Formula  Case  Method  Remark  I-H bond length within the adsorbate [Å]
HI adsorbed on I-precovered (6.4 nm⁻²) Al-terminated Al₃Ti(110)  A = 1.4 nm²  rev-vdW-DF2  the layer has a lower arrangement that the search missed  1.65
HI adsorbed on Al/Cu-terminated θ-CuAl2(101)  -  rev-vdW-DF2  some starts fell apart, so it may be short-lived  1.65